DFT results

Formula  Space group  Case  Method  Remark  Result
Cs3RbSc4S8  R3m  -  PBEsol  -  computed energy gap 1.6 eV
Ag5Pt3  P4/mmm  (110)-oriented surface, 9.9 Å thick film  PET-OMAD-S (machine-learned potential)  -  E_surf 1.4 J m-2
As3Ge2Mg2P  C2  -  mTASK  -  harmonic average of the effective mass of holes over crystal directions 0.297 m₀
Cd3SeTe4Zn2  R3m  (11-20)-oriented surface, 8.8 Å thick film  HSE06  -  computed energy gap 2.3 eV
Zr5TiN6  C2/m  Hf substituting for Zr (site 1 of 3), 1 in 15  r2SCAN  -  a-axis lattice constant 5.550 Å; unit-cell parameter b 9.621 Å; lattice parameter c 5.558 Å; ⟨d_NN⟩ (dopant site, 6-fold coordination) 2.242 Å; atomic volume change ΔΩ/Ω_0 -0.181 %
MnV4W3  P4/mmm  (110)-oriented surface, 4.2 Å thick film  HSE06  -  computed energy gap 0.0 eV
ε-Ti2N  P42/mnm  -  OFR2  -  near-Fermi-level density of states (DOS, window half-width ≈ 0.4 eV) 0.497 states/eV per atom
H4K2Pt  P42/mnm  (100)-oriented surface, 5.6 Å thick film  MS2  -  computed lowest direct band-gap energy E_dir 3.288 eV
Al6CuRu7  P4/mmm  Cd-on-Al substitution (Cd_Al) (site 1 of 3), x_Cd = 16.7%  vdW-DF3-opt1  -  near-Fermi-level density of states (DOS, window half-width ≈ 0.4 eV) 0.972 states/eV per atom
CdNa2STe  P3m1  Hg-on-Cd substitution (Hg_Cd), substituted fraction x = 1/9  PBEsol  -  energy of substitution 0.6 eV
Y2Pd5Cu5  Pmmm  Ni substituting for Pd (next to 4 Cu, 5 Pd and 3 Y), 1 in 10  r2SCAN+rVV10  -  near-Fermi-level density of states (DOS, window half-width ≈ 0.4 eV) 0.333 states/eV per atom
AuGa7La2  P-4m2  neutral C interstitial defect (C_i), simulation box of 30 atoms  HSEsol  -  near-Fermi-level density of states (DOS, window half-width ≈ 0.4 eV) 0.238 states/eV per atom
HgTe2Zn  Pna21  (100)-oriented surface, 3.8 Å thick film  HISS  -  VBM depth below vacuum 5.9 eV
F5Fr4Tl  I4  Cl-on-F substitution (Cl_F) (5-fold site), substituted fraction x = 1/15  PET-MAD-S 1.6 (machine-learned potential)  -  energy of substitution 1.7 eV
Ga2Ir2La  P4/nmm  -  r2SCAN  -  formation energy -0.8 eV atom⁻¹
Ru2Ta3W  Imma  (001)-oriented surface, 20.1 Å thick film  HSE06  -  computed energy gap 0.0 eV
Ga2Ge2Y3  C2/m  -  r2SCAN+D3(BJ)  -  average volume per atom 22 A^3/atom
AlO4V  P2/c  -  DD-RSH-CAM  -  computed largest eigenvalue gap in the neighborhood of the Fermi level 3.847 eV; computed HOMO-LUMO energy gap ΔE_HL 3.847 eV
P2S3  Pnma  -  rev-vdW-DF2  -  average volume per atom 20 A^3/atom
H4Mg4PRa4Sb3  P3m1  -  r2SCAN+rVV10  doubtful: it includes the strain energy of another functional's geometry  enthalpy of mixing ΔH_mix from the P3m1 end members RaMgPH and RaMgSbH 5.678 meV atom⁻¹
Sr2Pt4Al3Si  C222  Pb substituting for Al (4-fold site), 1 in 9  HSE06  -  near-Fermi-level density of states (DOS, window half-width ≈ 0.4 eV) 0.357 states/eV per atom
Fe5Ni7  Cmmm  -  PET-OMat-S (machine-learned potential)  -  average volume per atom 11 A^3/atom
CrO4Ru  Cmmm  (010)-oriented surface, 9.6 Å thick film  mBEEF  doubtful  near-Fermi-level density of states (DOS, window half-width ≈ 0.2 eV) 0.383 states/eV per atom; spin polarization ratio near the Fermi energy 60.52 %; largest single-site spin moment (m_max) 2.498 Bohr magnetons
YAgSe2  P-421m  (001) surface, 12.8 Å film  r2SCAN  -  E_surf 0.5 J m-2